formula	space group	method	static relative permittivity
Mg1 O3 Pb1	R-3	r²SCAN	12.7